We ran r2SCAN on LiAgF4 (I4/mcm) and found that its crystal density is 4.52 g/cm3, its E_hull (compound itself excluded from the hull) is 31 meV atom⁻¹ and its E_coh is 3.17 eV atom⁻¹. We ran r2SCAN on VNiB3 (017) (Pmma) (no spin) and found that its specific surface energy is 2.10 J/m^2. When CsPd2Te3 (R-3m) is calculated with r2SCAN, the V/N is 33.8 Å3/atom. When Ba4ScZr2TaO12 (I4/mmm) is calculated with r2SCAN, the crystal density is 6.61 g/cm3, the E_hull (compound itself excluded from the hull) is 14 meV atom⁻¹ and the E_coh is 6.81 eV atom⁻¹. When CuHg2Te2I (Cmc2_1) is calculated with r²SCAN+rVV10, the crystal density is 7.23 g/cm3, the E_hull (compound itself excluded from the hull) is 39 meV atom⁻¹ and the E_coh is 2.19 eV atom⁻¹. We ran HSE06 on Ca11Si4O19 (Cm) and found that its computed smallest valence-to-conduction band separation at the same k-point is 4.85 eV. We ran the single-layer tool (HSE06, on r²SCAN+rVV10's structure) on TaMo2Te5I (Pmmn) (orbitals: I Mo Ta Te) and found that its isolated monolayer bandgap (HSE06) is 1.42 eV. When chalcopyrite magnesium silicon arsenide is calculated with HSE06+D3, the magnetic moment is 0.00 μB/atom. We ran r²SCAN+rVV10 on Mg2IrGa (P6_3/mmc) and found that its bulk modulus B0 is 107 GPa. When Ra2Hf6N9 (P-31m) is calculated with r2SCAN, the V/N is 15.1 Å3/atom. We ran HSE06 on Cu2MoTe4 (I-42m) and found that its computed band gap Eg is 0.80 eV. When CsRb2Cu3(AsO4)2 (R-3m) is calculated with HSE06, the computed smallest valence-to-conduction band separation at the same k-point is 3.48 eV and the computed energy gap including spin-orbit interaction is 3.44 eV.